Calculated properties

1. AgGaPu (space group P-6m2): DFT-r2SCAN net magnetization 1.83 μB/atom
2. Cl6InLiU (space group P-31c): r2SCAN+U electron eff. mass (ab plane) 20 m₀, electron effective mass along c 33 m₀
3. B2Ni3Y (space group P6/mmm): DFT-r2SCAN optical absorption per unit volume of a small spherical particle in water between 400 and 700 nm 21 μm²/μm³, optical absorption per unit volume of a small spherical particle in water between 700 and 1350 nm 6.8 μm²/μm³
4. MoW2 (space group Fmmm): DFT-r2SCAN C11 537 GPa, C12 191 GPa, C13 187 GPa, C22 499 GPa, C23 225 GPa, C33 499 GPa